[r2SCAN meta-GGA] NaZnSiO5B (space group I4, no. 79): density = 2.86 g/cm³, energy above competing phases = 152 meV/atom, cohesive energy = 5.40 eV/atom
[r2SCAN meta-GGA] La12YSn2VO24 (space group R-3): density = 5.85 g/cm³, cohesive energy = 6.58 eV/atom
[r²SCAN+U+rVV10] MgCuTeSe3O10 (space group P1, no. 1): density = 4.70 g/cm³, energy above competing phases = 40 meV/atom
[r²SCAN+rVV10] ZnMg3Te4 (space group I-42m, no. 121): density = 4.20 g/cm³, energy above competing phases = 13 meV/atom, cohesive energy = 3.04 eV/atom
[r2SCAN meta-GGA] Al2BeSiN4 (space group C222_1, no. 20): density = 3.15 g/cm³, energy above competing phases = 53 meV/atom, cohesive energy = 5.81 eV/atom
[r2SCAN meta-GGA] Ir3Y (space group P6_3/mmc, no. 194): density = 15.77 g/cm³, energy above competing phases = 12 meV/atom, cohesive energy = 7.00 eV/atom, states at Fermi level = 0.83 per eV per atom
[r²SCAN+rVV10] Ba2NdAlO5 (space group P21): density = 5.89 g/cm³, energy above competing phases = 13 meV/atom
[r2SCAN meta-GGA] Ta16Au3Ge3C8 (space group Imm2): density = 14.37 g/cm³, cohesive energy = 7.53 eV/atom, states at Fermi level = 0.32 per eV per atom
[r2SCAN meta-GGA] Ga2Mo2C (space group P6_3/mmc, no. 194): density = 7.89 g/cm³, energy above competing phases = 22 meV/atom, cohesive energy = 5.06 eV/atom, states at Fermi level = 0.35 per eV per atom
[r²SCAN+rVV10] Al3InTe6 (space group P3_2, no. 145): density = 4.87 g/cm³, cohesive energy = 3.39 eV/atom
[r2SCAN meta-GGA] CoMn5V4 (space group P2/m, no. 10): density = 7.06 g/cm³, energy above competing phases = 196 meV/atom, cohesive energy = 3.98 eV/atom, states at Fermi level = 0.70 per eV per atom
[r2SCAN meta-GGA] Cu2Nb4O11 (space group P1): density = 5.29 g/cm³, energy above competing phases = 56 meV/atom, cohesive energy = 6.22 eV/atom
[r²SCAN+rVV10] La4GaTe3 (space group Pm-3m): density = 6.32 g/cm³, energy above competing phases = 20 meV/atom, cohesive energy = 5.00 eV/atom, states at Fermi level = 0.33 per eV per atom
[r²SCAN+rVV10] Sb3NF6 (space group Pbcm, no. 57): density = 5.35 g/cm³, energy above competing phases = 68 meV/atom, cohesive energy = 3.76 eV/atom
[r²SCANh] W4OsTe11O48 (space group P-1, no. 2): density = 6.88 g/cm³, energy above competing phases = 28 meV/atom
[r²SCAN+rVV10] Mg4Cd4O3F12 (space group R3m, no. 160): density = 5.06 g/cm³, energy above competing phases = 99 meV/atom, cohesive energy = 4.20 eV/atom
[r2SCAN meta-GGA] orthorhombic Ag2SO4 (space group Fddd, no. 70): density = 5.40 g/cm³, energy above competing phases = -102 meV/atom; vs observed: density = 5.363 g/cm³ (298 K)
[r2SCAN meta-GGA] NbKO3 (space group P2/c, no. 13): density = 3.71 g/cm³, energy above competing phases = 41 meV/atom, cohesive energy = 5.90 eV/atom; vs observed: NbKO3 (orthorhombic, Amm2): density = 4.617 g/cm³
[r2SCAN meta-GGA] Cs5Rb10Cu15SbO40As9 (space group Cm, no. 8): density = 4.42 g/cm³, energy above competing phases = 40 meV/atom, cohesive energy = 4.02 eV/atom
[r2SCAN meta-GGA] Zn2Ni4Y (space group I4/mmm, no. 139): density = 8.01 g/cm³, energy above competing phases = 100 meV/atom, cohesive energy = 3.93 eV/atom, states at Fermi level = 0.66 per eV per atom
[r²SCAN+rVV10] MgY2Te4 (space group R-3m, no. 166): density = 5.27 g/cm³, energy above competing phases = 72 meV/atom, cohesive energy = 4.36 eV/atom
[r2SCAN meta-GGA] CuCaGe3 (space group Pm-3n, no. 223): density = 5.59 g/cm³, cohesive energy = 3.68 eV/atom, states at Fermi level = 0.332 per eV per atom
[r2SCAN meta-GGA] Zr8Nb8SnSb7 (space group P4mm): density = 7.98 g/cm³, energy above competing phases = 1 meV/atom, cohesive energy = 5.53 eV/atom, states at Fermi level = 0.54 per eV per atom
[r²SCAN+U+rVV10] MnOHF (space group P-3m1, no. 164): density = 3.66 g/cm³, energy above competing phases = 75 meV/atom